Task: estimate the DFT (r2SCAN) result for BaSrCa4SeTe5 (Cm, no. 8) (superlattice with a 1 + 1 repeat).
Answer: energy of formation -2.0 eV/atom

Task: estimate the rSCAN result for CuScS2 (I-42d) (remark: doubtful: it includes the strain energy of another functional's geometry).
Answer: energy of formation -1.4 eV/atom